crystal, case, method, remark, "E_slab+ads − E_slab − E_ads,free [eV]"
Hf(OEt)4 adsorbed on amorphous Si3N4 with 4.3 NH2 and 4.3 NH per nm², molecularly adsorbed at 0.43 per nm², r²SCAN+rVV10, "not checked against measurements; one small patch, and a learned potential made the glass; counts from the monomer, though the vapour can be largely dimers; the surface is metastable, as it has a lower form", -2.23